When a free-standing 3.11 nm thick (111) film of Ir (Fm3̄m, no. 225) (thickness: 14 atomic layers, adsorbate: H (ordered, top side only), coverage: 7.8 atoms/nm²) is calculated with DFT-r2SCAN (remark: not checked against measurements), the hydrogen adsorption energy ΔE_ads per adatom (referenced to ½ H₂, negative if favorable, without zero-point correction) is -0.52 eV.